First-principles data

When Si6As8Se3 (P31m) is calculated with r²SCAN+D4, the volume is 24.6 Å³/atom.